DFT-LDA predicts that CuPdAs (P4/nmm) has a formation energy per atom of -0.14 eV per atom. r2SCAN meta-GGA gives Ba4Cd (I4/m) a formation energy per atom of -0.15 eV per atom. r2SCAN meta-GGA predicts that Na2LaBiS4 (P2/m, #10) has a formation energy per atom of -1.52 eV per atom. r2SCAN meta-GGA gives L12 NbCo3 (Pm-3m) a formation energy per atom of 0.00 eV per atom. Experimentally, NbCo3 (phase not stated) has a formation enthalpy of -14.1 kcal/mol (298 K). r2SCAN meta-GGA predicts that InGaB2As3Sb (Cm, #8) has a formation energy per atom of 0.04 eV per atom. DFT-LDA predicts that PdAl2 (Fm-3m, #225) has a formation energy per atom of -0.65 eV per atom. HSE06 hybrid DFT predicts that NbIr2Al (Fm-3m, #225) has a formation energy per atom of -0.63 eV per atom. SevenNet-0+D3(BJ) (machine-learned potential) gives Li2TiF6 (lithium hexafluorotitanate) (P-31m, #162) a formation energy per atom of -3.24 eV per atom. DFT (PBEsol) gives Zr3C (Immm) a formation energy per atom of -0.44 eV per atom. r²SCAN+D3(BJ) gives HgAl4As4S (R3m) a formation energy per atom of -0.58 eV per atom. MACE-MPA-0 (machine-learned potential) predicts that TiNb3S8 (C2/m) (remark: doubtful: it includes the strain energy of another functional's geometry) has a formation energy per atom of -1.04 eV per atom. mBEEF gives Hf2ZrSe2Te4 (P3m1, #156) (remark: doubtful: it includes the strain energy of another functional's geometry) a formation energy per atom of -1.06 eV per atom. DFT-LDA gives AgC2Se2O6F6 (P-1, #2) (remark: doubtful: it includes the strain energy of another functional's geometry) a formation energy per atom of -0.86 eV per atom. TM gives RhB2 (Pmmn, #59) a formation energy per atom of -0.10 eV per atom. SevenNet-l3i5 (machine-learned potential) predicts that Ta3Cu2 (I4/mmm, #139) has a formation energy per atom of 0.05 eV per atom. RPA@r²SCAN gives LiNi2IO6 (R3, #146) a formation energy per atom of -1.01 eV per atom. DFT (PBEsol) predicts that TaTi3Si4 (Pm, #6) has a formation energy per atom of -0.78 eV per atom. r2SCAN meta-GGA gives Y2Pt2Au (Immm, #71) a formation energy per atom of -1.16 eV per atom. DFT (PBEsol) gives ZrMo2NbN4 (P4/mmm, #123) a formation energy per atom of -0.88 eV per atom. optB88-vdW predicts that InGaBSb3 (Imm2, #44) (remark: doubtful: it includes the strain energy of another functional's geometry) has a formation energy per atom of 0.24 eV per atom. DFT (PBEsol) predicts that Ag2AlGaS4 (I-4) has a formation energy per atom of -0.65 eV per atom. vdW-DF predicts that MgGaTlSe2Te2 (C2, #5) has a formation energy per atom of -0.57 eV per atom. PET-OMAD-S (machine-learned potential) predicts that In3N2As (P63mc) has a formation energy per atom of 0.11 eV per atom. OFR2 gives BaLuCu2Ge2 (P-3m1, #164) (remark: doubtful: it includes the strain energy of another functional's geometry) a formation energy per atom of -0.58 eV per atom. DFT (PBEsol) predicts that Cd2Sn2NAs3 (C2) has a formation energy per atom of 0.03 eV per atom. HSE06 hybrid DFT predicts that CaPtMnSi2 (I-4m2) has a formation energy per atom of -0.73 eV per atom. HSE06 hybrid DFT gives InBi (indium bismuthide) (P4/nmm, #129) (remark: doubtful: it includes the strain energy of another functional's geometry) a formation energy per atom of -0.03 eV per atom. PET-OMat-S (machine-learned potential) predicts that VPdNi (P-6m2, #187) has a formation energy per atom of -0.14 eV per atom. vdW-DF3-opt1 gives Hg2Zn3S5 (R3m, #160) a formation energy per atom of -0.58 eV per atom. BLYP gives Cs2WOCl5 (I4mm, #107) (remark: doubtful: it includes the strain energy of another functional's geometry) a formation energy per atom of -1.84 eV per atom. PET-OMat-S (machine-learned potential) predicts that CuAl2-type CuIn2 (I4/mcm) has a formation energy per atom of 0.01 eV per atom. PBEsol+D3(BJ) gives CdPSeTe2 (C2/m, #12) a formation energy per atom of -0.08 eV per atom.